Simulation summary

## rutile-type SiO2(101), 9.0 Å thin film
DFT-HSE06 results
E_surf: 2.0 J/m2
observed: SiO2 (phase not stated): mean surface energy 0.3 J/m²

## lanthanum aluminum silicide La2AlSi [Amm2], (010) slab, 11.2 Å thin film
DFT (LDA) results
remark: doubtful: it includes the strain energy of another functional's geometry
E_surf: 1.2 J/m2

## VMoRu [P4/nmm], (101) surface, 11.5 Å film
MACE-MPA-0 (machine-learned potential) results
E_surf: 2.9 J/m2

## Pt7Ag4 intermetallic [C2/m], (001) slab, 6.7 Å thin film
EAM (force field) results
E_surf: 2.5 J/m2

## hafnium zinc oxide Hf3ZnO [Cmcm], (110) slab, 9.6 Å thin film
DFT-HSE06 results
remark: doubtful: it includes the strain energy of another functional's geometry
E_surf: 2.1 J/m2

## YGa3 intermetallic [R-3m], (10-11) slab, 10.4 Å thin film
DFT-PBEsol results
E_surf: 1.1 J/m2

## BaZnTiSe4 [P4/nbm], (100) surface, 12.2 Å film
DFT-HSE06 results
E_surf: 0.2 J/m2

## VAl12 intermetallic [Im-3], (001) slab, 3.8 Å thin film
r2SCAN+rVV10 results
E_surf: 1.3 J/m2